Calculated properties

[r2SCAN] SrPdCu (Imma, #74): density = 7.35 g/cm^3, ΔE vs. competing phases = 45 meV atom⁻¹, energy of cohesion = 3.62 eV atom⁻¹, total density of states (TDOS) at EF = 0.25 per eV per atom
[PBEsol] PdBi (P21/c, #14): density = 12.59 g/cm^3, ΔE vs. competing phases = -35 meV atom⁻¹, total density of states (TDOS) at EF = 0.45 per eV per atom; vs measured: PdBi (sobolevskite, P63/mmc): density = 11.88 g/cm³ (X-ray density)
[r2SCAN] SrSi6N8 (Imm2): density = 3.48 g/cm^3, ΔE vs. competing phases = -4 meV atom⁻¹, energy of cohesion = 5.83 eV atom⁻¹
[r2SCAN] Zr2V2C3 (C2/m): density = 6.12 g/cm^3, ΔE vs. competing phases = 4 meV atom⁻¹, energy of cohesion = 7.04 eV atom⁻¹, total density of states (TDOS) at EF = 0.40 per eV per atom
[r2SCAN] Ta2MnFe3 (P63/mmc, #194): density = 11.97 g/cm^3, ΔE vs. competing phases = 26 meV atom⁻¹, energy of cohesion = 5.60 eV atom⁻¹, total density of states (TDOS) at EF = 0.76 per eV per atom
[r2SCAN] Ni2Zn3Ge (Fd-3m, #227): density = 8.25 g/cm^3, ΔE vs. competing phases = 13 meV atom⁻¹, energy of cohesion = 3.14 eV atom⁻¹, total density of states (TDOS) at EF = 0.32 per eV per atom; vs measured: density = 7.96 g/cm³ (Ni2SiZn3 type, X-ray density, X-ray diffraction)
[r2SCAN] Sb3O4F (P2/c, #13): density = 5.64 g/cm^3, ΔE vs. competing phases = 15 meV atom⁻¹, energy of cohesion = 4.06 eV atom⁻¹
[r2SCAN] ordered MgTe0.5Se0.5 (P-4m2, #115): density = 3.55 g/cm^3, ΔE vs. competing phases = 24 meV atom⁻¹, energy of cohesion = 3.30 eV atom⁻¹
[r2SCAN] Tm6MnGe2S14 (P3, #143): density = 5.85 g/cm^3, ΔE vs. competing phases = 15 meV atom⁻¹
[r²SCAN+rVV10] SrHgSn (P63mc, #186): density = 7.88 g/cm^3, ΔE vs. competing phases = -40 meV atom⁻¹, energy of cohesion = 2.70 eV atom⁻¹, total density of states (TDOS) at EF = 0.08 per eV per atom
[r2SCAN] ordered Cd0.2Zn0.8Te (I-4, #82): density = 5.64 g/cm^3, ΔE vs. competing phases = 4 meV atom⁻¹, energy of cohesion = 2.39 eV atom⁻¹
[r2SCAN] Y4NiAg (F-43m, #216): density = 5.78 g/cm^3, ΔE vs. competing phases = -5 meV atom⁻¹, energy of cohesion = 4.25 eV atom⁻¹, total density of states (TDOS) at EF = 0.82 per eV per atom
[r2SCAN] Ti6CN2 (P42/mnm): density = 4.82 g/cm^3, ΔE vs. competing phases = -3 meV atom⁻¹, energy of cohesion = 6.26 eV atom⁻¹, total density of states (TDOS) at EF = 0.47 per eV per atom
[r2SCAN] G-lanthanum pyrosilicate (P21/c, #14): density = 4.69 g/cm^3, ΔE vs. competing phases = 5 meV atom⁻¹, energy of cohesion = 6.86 eV atom⁻¹; vs measured: density = 4.85 g/cm³ (monoclinic)
[r2SCAN] ferroelectric LiTaO3 (R3c): density = 7.45 g/cm^3, ΔE vs. competing phases = -38 meV atom⁻¹, energy of cohesion = 6.53 eV atom⁻¹; vs measured: density = 7.45 g/cm³ (3m, single crystal)
[r2SCAN] TiVPbC (P-3m1, #164): density = 8.82 g/cm^3, ΔE vs. competing phases = 87 meV atom⁻¹, energy of cohesion = 5.41 eV atom⁻¹, total density of states (TDOS) at EF = 0.50 per eV per atom
[r2SCAN] CaCu6In6 (Immm, #71): density = 8.09 g/cm^3, ΔE vs. competing phases = 15 meV atom⁻¹, energy of cohesion = 3.22 eV atom⁻¹, total density of states (TDOS) at EF = 0.30 per eV per atom
[r²SCAN+U] Tl2V3O8 (P4bm): density = 5.29 g/cm^3, ΔE vs. competing phases = -16 meV atom⁻¹
[r2SCAN] Cu2InGaO4 (P-3m1, #164): density = 6.36 g/cm^3, ΔE vs. competing phases = 66 meV atom⁻¹, energy of cohesion = 4.41 eV atom⁻¹
[r²SCAN+rVV10] Sb2AsS2 (C2/m): density = 5.17 g/cm^3, ΔE vs. competing phases = -9 meV atom⁻¹, energy of cohesion = 3.17 eV atom⁻¹; vs measured: density = 5.21 g/cm³ (paakkonenite)
[r2SCAN] cubic niobium(IV) carbide: density = 7.74 g/cm^3, ΔE vs. competing phases = 5 meV atom⁻¹, energy of cohesion = 7.65 eV atom⁻¹, total density of states (TDOS) at EF = 0.35 per eV per atom; vs measured: density = 7.82 g/cm³ (cubic, theoretical (fully dense)), cohesive energy = 8.25 eV per atom (NaCl type)
[r²SCAN+rVV10] Sr2Pd3Bi5 (Cmc21, #36): density = 9.88 g/cm^3, ΔE vs. competing phases = 39 meV atom⁻¹, energy of cohesion = 3.56 eV atom⁻¹, total density of states (TDOS) at EF = 0.35 per eV per atom
[r²SCAN+U] BaV10O17 (C2/c, #15): density = 5.03 g/cm^3, ΔE vs. competing phases = -3 meV atom⁻¹
[r2SCAN] Sr2InTaO6 (P21/c, #14): density = 7.01 g/cm^3, ΔE vs. competing phases = -42 meV atom⁻¹, energy of cohesion = 6.05 eV atom⁻¹